Simulation summary

At the r²SCAN level, Pt at the Cu(111)/α-quartz SiO$_2$(0001) coincidence interface with O-terminated SiO$_2$ (one solute atom per 0.66 nm², matched at 4:1 surface cells, rotated by 0°, SiO2 strained by 2.8% and 2.8%) (remark: not checked against measurements; an idealized interface, with no sites tried inside the SiO2) shows a ΔE$_{seg}$ for the most stable segregation site, bulk Cu substitutional reference (negative = attractive) of 0.05 eV.